Calculated properties

When an O atom (bonded to 2 Ga and 1 Zn; 2.99 Å from the defect) at an O vacancy holding one H (charge +1; as H on metal; the missing O was bonded to 2 Ga and 1 Zn; nearest metals Ga at 1.6 Å, Zn at 1.9 Å, Ga at 2.1 Å, Zn at 3.4 Å and Zn at 3.7 Å) in amorphous Ga-Zn-O with Ga:Zn = 2:1 is calculated with r²SCAN (remark: such values missed their lab check; a learned potential made the glass), the quadrupole coupling C_Q of ¹⁷O is 5.45 MHz and the field-gradient asymmetry η is 0.28.

When an O atom (bonded to 2 Ga and 1 Zn at 1.83 to 1.93 Å) in amorphous Ga-Zn oxide (Ga:Zn = 5:1) (defect-free, quenched sample 7) is calculated with LAK on r²SCAN geometries (remark: such values missed their lab check; a learned potential made the glass), the quadrupole coupling C_Q of ¹⁷O is 5.34 MHz.

When an O atom (bonded to 2 In, 1 Ga and 1 Zn at 2.01 to 2.19 Å) in amorphous 2:3:1 indium-gallium-zinc oxide (sample 6, generated by quenching, no defect introduced) is calculated with r²SCAN with semicore states (remark: such values missed their lab check; a learned potential made the glass; the sign means little, as η is near 1), the quadrupole coupling C_Q of ¹⁷O is 2.84 MHz.

We ran r²SCAN on an O atom (bonded to 2 Ga and 2 Zn; to 2 Ga and 1 Zn without the defect; 3.88 Å from the defect) at interstitial H (charge -1; as H on metal; nearest metals Zn at 1.7 Å, Zn at 1.7 Å, Zn at 3.2 Å, Ga at 3.3 Å and Ga at 3.3 Å) in amorphous Ga-Zn-O with Ga:Zn = 1:1 (remark: such values missed their lab check; a learned potential made the glass; usually not the lowest form at this charge) and found that its quadrupole coupling C_Q of ¹⁷O is 4.63 MHz and its field-gradient asymmetry η is 0.10.

When an O atom (bonded to 1 In and 2 Ga; 3.79 Å from the defect) at interstitial H (charge +1; as a hydroxyl; nearest metals Ga at 2.3 Å, Ga at 2.5 Å, Ga at 2.6 Å, In at 2.8 Å and In at 2.9 Å) in amorphous In-Ga-O with In:Ga = 1:2 is calculated with LAK on r²SCAN geometries (remark: such values missed their lab check; a learned potential made the glass), the quadrupole coupling C_Q of ¹⁷O is 4.37 MHz.

We ran r²SCAN on an O atom (bonded to 4 In; 3.33 Å from the defect) at an O vacancy (charge 0; the missing O was bonded to 3 In; nearest metals In at 1.7 Å, In at 1.8 Å, In at 2.1 Å, In at 3.5 Å and In at 3.8 Å) in amorphous In-Zn-O with In:Zn = 5:1 (remark: such values missed their lab check; a learned potential made the glass; it may ionize in a larger cell) and found that its quadrupole coupling C_Q of ¹⁷O is -2.48 MHz and its field-gradient asymmetry η is 0.59.

We ran HSE06 on r²SCAN geometries on an O atom (bonded to 1 In and 2 Ga; 3.89 Å from the defect) at interstitial H (charge +1; as a hydroxyl; nearest metals Ga at 2.4 Å, Ga at 2.6 Å, Ga at 2.7 Å, In at 2.8 Å and In at 2.9 Å) in amorphous In-Ga-O with In:Ga = 1:5 (remark: such values missed their lab check; a learned potential made the glass) and found that its quadrupole coupling C_Q of ¹⁷O is 6.28 MHz.

When an O atom (bonded to 1 In, 1 Ga and 1 Zn; 2.87 Å from the defect) at an O vacancy holding one H (charge +1; as H on metal; the missing O was bonded to 1 Ga and 2 Zn; nearest metals Ga at 1.8 Å, Zn at 1.9 Å, Zn at 2.1 Å, Zn at 2.9 Å and Ga at 3.3 Å) in amorphous 2:1:3 indium-gallium-zinc oxide is calculated with HSE06 on r²SCAN geometries (remark: such values missed their lab check; a learned potential made the glass), the quadrupole coupling C_Q of ¹⁷O is 4.27 MHz.

When an O atom (bonded to 2 In and 2 Zn at 1.95 to 2.44 Å) in amorphous In-Zn-O with In:Zn = 2:1 (sample 8, generated by quenching, no defect introduced) is calculated with r²SCAN with semicore states (remark: such values missed their lab check; a learned potential made the glass), the quadrupole coupling C_Q of ¹⁷O is 1.95 MHz.

We ran HSE06 on r²SCAN geometries on an O atom (bonded to 2 In and 1 Ga; 2.65 Å from the defect) at an O vacancy holding two H (charge +2; as one H on metal and a hydroxyl; the missing O was bonded to 3 Ga; nearest metals Ga at 1.5 Å, Zn at 2.9 Å, Ga at 3.0 Å, Ga at 3.0 Å and Ga at 3.0 Å) in amorphous 1:4:1 indium-gallium-zinc oxide (remark: such values missed their lab check; a learned potential made the glass; includes a lasting rearrangement of the glass) and found that its quadrupole coupling C_Q of ¹⁷O is 5.48 MHz.

When an O atom (bonded to 1 In and 3 Zn at 1.95 to 2.13 Å) in amorphous In-Zn oxide (In:Zn = 1:5) (defect-free, quenched sample 3) is calculated with r²SCAN with semicore states (remark: such values missed their lab check; a learned potential made the glass; the sign means little, as η is near 1), the quadrupole coupling C_Q of ¹⁷O is 2.98 MHz.

When an O atom (bonded to 2 In and 1 Ga; 2.80 Å from the defect) at an O vacancy (charge 0; the missing O was bonded to 3 In; nearest metals In at 1.7 Å, In at 2.0 Å, In at 2.3 Å, Ga at 3.0 Å and Ga at 3.5 Å) in amorphous 3:2:1 indium-gallium-zinc oxide is calculated with r²SCAN (remark: such values missed their lab check; a learned potential made the glass), the quadrupole coupling C_Q of ¹⁷O is 4.84 MHz and the field-gradient asymmetry η is 0.48.

We ran r²SCAN with semicore states on an O atom (bonded to 4 In at 2.10 to 2.46 Å) in In₂O₃ (amorphous) (sample 7, generated by quenching, no defect introduced) (remark: such values missed their lab check; a learned potential made the glass) and found that its quadrupole coupling C_Q of ¹⁷O is -2.71 MHz.

We ran r²SCAN on an O atom (bonded to 1 Ga and 2 Zn; 3.95 Å from the defect) at interstitial H (charge +1; as a hydroxyl; nearest metals Zn at 2.2 Å, Ga at 2.5 Å, Zn at 2.5 Å, Zn at 2.9 Å and Ga at 3.0 Å) in amorphous Ga-Zn-O with Ga:Zn = 1:2 (remark: such values missed their lab check; a learned potential made the glass) and found that its quadrupole coupling C_Q of ¹⁷O is 5.53 MHz and its field-gradient asymmetry η is 0.45.